Simulation summary

1. low-density a-InGaZnO4 model with ρ = 5.24 g·cm⁻³, O atom (bonded to 1 In, 2 Ga and 1 Zn; 2.88 Å from the defect) at an O vacancy holding one H (charge -1; as H on metal; the missing O was bonded to 2 In and 1 Zn; nearest metals In at 1.5 Å, In at 1.8 Å, Zn at 2.1 Å, Ga at 3.3 Å and Zn at 3.5 Å): r2SCAN meta-GGA (remark: not checked against measurements; a learned potential made the glass; it may ionize in a larger cell; metals trap two of the electrons, and in HSE06 such forms are almost never as stable as charge +1; without the cell's charged background, about 0.2 eV higher per unit of positive charge; with the core hole its sign may differ) O 1s binding energy shift in the initial-state approximation, relative to the O mean in the pristine film -0.42 eV, initial-state oxygen 1s core-electron binding energy minus that of the same atom without the defect -0.21 eV
2. bare RuO2(110) surface, ordered monolayer of the amine C4H11N (R-NH2 → RNH2*, R = butyl): optB88-vdW on rev-vdW-DF2 geometries (remark: this kind of calculation missed its lab check; r2SCAN+rVV10's magnetism here may be an artefact; at one density or more, without spin, though the layer may be magnetic) optimal packing density among 2.55, 3.4 and 5.1 (lowest energy per molecule) 2.55 molecules/nm²
3. single Ni atom adsorbed on free-standing puckered SnSe monolayer: HSE06 hybrid DFT (remark: the same atoms are lower as another defect; such sites, shapes and spins missed their lab check) μ_spin, net, at charge -1 1 μB, separation between the Ni atom and its closest neighbour, Se, for q = -1 2.29 Å, Bader charge on Ni (q = -1) -0.05 e, μ_spin, net, at charge -2 0.0 μB, separation between the Ni atom and its closest neighbour, Se, for q = -2 2.26 Å, Ni atom height h relative to the outer atomic plane of the sheet at charge -2 0.04 Å
4. orthorhombic titanium disilicide (TiSi2) (#70), S on Si's site near Si on Ti's site, axes labelled so that c > b > a: RPBE (remark: not checked against measurements) formation energy relative to that of off-center S on Ti's site -0.17 eV
5. F/NH-terminated a-Si3N4 (4.3 F/nm², 4.3 NH/nm²), etch step (*N)2(*NH)SiF + HF(g) → (*N)2SiF2···*NH2 (HF adding across the Si-N back bond (to *NH)), Si site, starting neighbours F 1.59 Å, N 1.69 Å, N 1.80 Å, N 1.84 Å, 1.16 nm² surface cell: rev-vdW-DF2//r2SCAN+rVV10 (remark: not checked against measurements; its edge-sharing tetrahedra may be unusually reactive; one patch of a glass that a learned potential made; one site of one small amorphous model; other bonds change too; the surface is metastable, as it has a lower form) E_rxn (product minus isolated reactants) -2.67 eV
6. alpha-alumina, Ni_Al defect, charge -2, spin 1/2, about C1 symmetry, nucleus: O with 3 Al at 1.79 to 1.88 Å and 1 Ni at 1.97 Å, 1.97 Å from the atom with the most spin: r2SCAN on HSE06 geometries (remark: in a test radical the isotropic part was over 25% off the all-electron value) ¹⁷O isotropic hyperfine coupling constant -22.5 MHz, electron–nuclear dipolar coupling constant T for ¹⁷O (A∥ = A_iso + 2T) -5.40 MHz
7. SiF3CH3(ads) → CH3(ads) + SiF3(ads) on mixed-terminated (Co/Si) CoSi2(110): optB88-vdW//rev-vdW-DF2 (remark: the same calculation in rev-vdW-DF2 missed its lab check; DFT didn't follow the whole path) activation energy from the adsorbed reactant 1.06 eV, saddle-point energy with respect to the gaseous reactant 0.68 eV
8. amorphous Ga-Zn-O with Ga:Zn = 5:1, Ga atom (bonded to 5 O at 1.84 to 2.34 Å), pristine structure from quench run 8: HSE06 on r2SCAN geometries (remark: such values missed their lab check; a learned potential made the glass; the sign means little, as η is near 1) ⁷¹Ga quadrupolar coupling constant C_Q 11.2 MHz
9. ligand redistribution GaH2(CH3)(g) + SiH4(g) → GaH3(g) + SiH3CH3(g): r2SCAN-D4//ωB97X-D3(BJ) (remark: not checked against measurements) H(TS) − H(separated reactants) at 298 K on the singlet (S = 0) surface 94.2 kJ/mol
10. Sc–O bond cleavage in Sc(OH)F(H2O)-OSc(OH)2(H2O) (a cluster model of Sc2O3) by F⁻ in aqueous solution, with 3 extra explicit water molecules and 1 M etchant, route where the new group first attaches to the metal: ωB97M-V/SMD//B3LYP-D4 (remark: this method missed its lab check; includes the metal's uptake of water; the metal may hold too few waters; forms with a further bridge, which can be much lower, were left out) electronic energy of the first transition state (Sc-F bond formation) relative to the separated reactants -143.3 kJ/mol, TS2 electronic energy (Sc-O bond breaks, vs. free reactants) -136.6 kJ/mol
11. α-cristobalite SiO2(101) with 4.9 single silanols per nm², etch step (*O)3Si(SH) + HCl(g) → (*O)3SiCl + H2S(g) (HCl replacing SH), 1.63 nm² cell: HSE06-D3(BJ)//r2SCAN+rVV10 with a ωB97M-V cluster correction (remark: not checked against measurements) pre-reaction adsorption energy (negative = favorable) -0.44 eV
12. ruthenium (0001) (clean starting surface, added oxygen coverage 5.3 nm⁻²), recoil ejection of O from the surface, 5.67 eV primary knock-on atom O in the topmost position, 3 O–Ru bonds to the slab, directed along the normal toward vacuum, 0.76 nm² cell, 0 K, one simulation: r2SCAN molecular dynamics peak magnitude of the restoring force acting on the O recoil 4.77 eV/Å, vertical distance risen by O at the point of strongest force 0.71 Å, trajectory angle to the surface normal upon detachment of the oxygen 2 deg, lateral KE of the ejected O as it comes clear 0.00 eV, instantaneous kinetic energy of the substrate atoms as the O breaks clear 0.12 eV, largest slab-atom displacement at the moment the ejected O comes clear 0.12 Å
13. (Mg, W) co-doped monoclinic HfO2 (P21/c) with 6.25% Mg and 6.25% W on the cation sites, zero stress, one Hf28Mg2W2O64 special quasirandom structure (SQS): DFT-LDA (remark: not checked against measurements) E − E_Pca2_1 -44.1 meV per formula unit
14. tetragonal tantalum arsenide (TaAs) (#109), isolated 1.17 nm thick (001) slab, 8 atomic planes, different top and bottom terminations (top: Ta), ordered array of 8.4 N adatoms per nm² on the upper surface, at 300 K, current flow in the poorer-conducting in-plane ⟨100⟩ direction: PBEsol on rescaled r2SCAN geometries (remark: not checked against measurements) ballistic conductance per unit width for a Fermi level shift of -0.2 eV 6.87 G₀/nm, ballistic conductance per unit width for a Fermi level shift of -0.1 eV 7.05 G₀/nm, ballistic conductance per unit width for a Fermi level shift of +0.1 eV 3.69 G₀/nm, ballistic conductance per unit width for a Fermi level shift of +0.2 eV 2.84 G₀/nm
15. aqueous conversion of [SiO(C7H4O3)(OH)2]²⁻ (tetrahedral, singlet, ligand bound by 1 phenolic O) to [Si(C7H4O3)(OH)4]²⁻ (trigonal bipyramidal, singlet, ligand bound by 1 phenolic O), balanced by liquid water; ligand, in any protonation state: salicylate: ωB97M-V/SMD//B3LYP-D4 with no outer waters (remark: not checked against measurements) change in standard Gibbs free energy at 25 °C 9.7 kJ/mol
16. Bi-doped Σ7 (321)[-111] symmetric tilt grain boundary in bcc Mo, one segregated atom for every 0.93 nm² of boundary: RPBE (remark: the same calculation in r2SCAN missed its lab check) E_seg,min (from a bulk Mo substitutional site, negative if bound) -1.64 eV
17. SiH3CH3 adsorbed on Ru/Si-terminated CsCl-type RuSi(110) precovered with 7.2 Cl per nm², 0.97 nm² cell: rev-vdW-DF2 (remark: this method missed its lab check on clean surfaces; the layer rearranges into a higher form than its reference, and a lower one may exist) energy of adsorption (negative = exothermic) -1.01 eV
18. the reaction Ir(EtCp)(cod)* + O* → Ir(cyclo[C(CHCH3)CHCHCHCH])(cod)* + OH* on Ir(211), cod: 1,5-cyclooctadiene: optB88-vdW//rev-vdW-DF2 (remark: this method puts whole depositions too far uphill; an adsorbate's ring lies on the surface, and has nearly left its metal) ΔE of reaction with adsorbates at infinite separation -0.85 eV
19. the reaction RhCp(CO)2* → RhCp(CO)* + CO* on Rh(211) precovered with 11.2 H per nm², 1.78 nm² cell: harmonic transition-state theory on RPBE//rev-vdW-DF2 (remark: may be too fast, as any rise to the separated fragments isn't counted) log10 of the reactive sticking probability at 300 °C, assuming no blocking by the layer 0.0
20. ferroelectric orthorhombic hafnium oxide, C_O–Sc_Hf pair, charge state 0, total spin 1/2, O site with CN = 3 (avg. O–Hf 2.10 Å), point group ≈ C1: DD-PBE0 on HSE06 geometries (remark: this charge is never the stable one; the electron may be partly the host's own) total carbon spin population 0.61 electrons, total hafnium spin population 0.13 electrons, total oxygen spin population 0.24 electrons, total scandium spin population 0.02 electrons
21. EtOH adsorbed on Ge(100)-(2×1), with one SH and one H on each dimer, and every SH on the same side of the row, non-dissociative adsorption, θ = 0.78 nm⁻²: ωB97M-V//r2SCAN+rVV10 (remark: not checked against measurements) adsorption energy, defined as E(adsorbate/surface) − E(surface) − E(free adsorbate) -0.54 eV
22. amorphous In-Ga-Zn-O (In:Ga:Zn = 3:1:1), O atom (bonded to 3 In and 1 Ga; 3.02 Å from the defect) at an O vacancy holding one H (charge +1; as H on metal; the missing O was bonded to 3 In and 1 Zn; nearest metals In at 2.1 Å, In at 2.2 Å, Zn at 2.6 Å, In at 2.7 Å and Zn at 2.9 Å): HSE06 on r2SCAN geometries (remark: such values missed their lab check; a learned potential made the glass; the sign means little, as η is near 1) ¹⁷O QCC (C_Q) -1.19 MHz
23. AlN (P63mc) with Sn on 1.39% of the Al sites (6.7×10²⁰ cm⁻³), periodic array of neutral dopants, at the undoped r2SCAN lattice, no spin-orbit coupling: TASK on r2SCAN geometries (remark: not checked against measurements) mean energy of the majority-spin Sn p level in the conduction band (above the valence band edge) 6.10 eV, bottom of the majority-spin Sn p level in the conduction band (above the valence band edge) 5.97 eV, top of the majority-spin Sn p level in the conduction band (above the valence band edge) 6.16 eV, filling of the majority-spin Sn p level in the conduction band 0.0 %, share on Sn of the majority-spin Sn p level in the conduction band 37 %
24. polar orthorhombic (Pca21) ZrO2, (011) film at 0% biaxial strain, lowest unconstrained path found for polarization reversal in 32 formula units: HSE06 on r2SCAN+rVV10 geometries calculated VBM–CBM gap (at the transition state) 5.85 eV